First-principles data

Crystal	Space group	Theory	Computed band gap [eV]
Ba2GaAl7	P-4m2, tetragonal	r²SCAN	0.0
FePd3Pt4	I4/mmm, tetragonal	r²SCAN	0.0
Fe2VSe3	P21/m, monoclinic	r²SCAN+rVV10	0.2
RbCu2Br3	Cmcm, orthorhombic	HSE	3.4
Y8Se3S4	C2/m, monoclinic	HSE	0.0
MgCdSe2	Pc	HSE	2.2
La3Pd4	R-3	r²SCAN	0.0
Hf2RhIrBi2	Pm, monoclinic	HSE	0.4
scheelite strontium tungstate	I41/a, tetragonal	HSE	6.1
BaCaPdO3	C2/m, monoclinic	r²SCAN	0.7
Rb2LiNiF6	I4/mmm, tetragonal	HSE	3.1
olivine-type Mg2GeS4	-	HSE	3.5
C8H24N2O4S	P42/nmc, tetragonal	HSE	5.9
C4H10Cl4NbS2	P21, monoclinic	HSE	1.8
Li2Mg2TeO6	C2/m	HSE	5.1
CaAgF6	P-1, triclinic	HSE	2.2